We ran r2SCAN+rVV10 on BaPt2Se3 (P41212) and found that its theoretical band gap is 1.10 eV.
We ran DFT-HSE06 on VCs₂Se₃ (Cmcm) and found that its theoretical band gap is 1.38 eV.